- Mg4Pt2As (P4/mmm), spin-paired calculation: r2SCAN density 7.36 g/cm³, cohesive energy 3.76 eV/atom, states at Fermi level 0.31 per eV per atom
- Rb2VNCl5 (I4/mmm): r²SCAN+rVV10 density 2.86 g/cm³, energy above competing phases 37 meV/atom, cohesive energy 3.80 eV/atom
- 4H-aluminium nitride: r2SCAN density 3.27 g/cm³, energy above competing phases 13 meV/atom, cohesive energy 5.81 eV/atom; vs experiment: AlN (wurtzite, P63mc): density = 3.3 g/cm³ (298 K), cohesive energy = 5.8 eV per atom
- TiWC2 (R-3m): PBE bulk modulus 310 GPa